1. orthorhombic BaCaZnAs₂ in Cmc2₁, #36, (110) facet, 8.4 Å thick film: TM (remark: doubtful: it includes the strain energy of another functional's geometry) surface energy 1.00 J/m²
2. rhombohedral ZnAlAsS in R3m, #160, (11-20) facet, 7.8 Å thick film: GGA-PBEsol surface energy 0.61 J/m²
3. cubic TaSi in P2₁3, #198, (001) facet, 7.5 Å thick film: HSE (remark: doubtful: it includes the strain energy of another functional's geometry) surface energy 2.44 J/m²
4. rhombohedral CoNiCu₃ in R3m, #160, (11-20) facet, 7.4 Å thick film: EAM (force field) surface energy 1.88 J/m²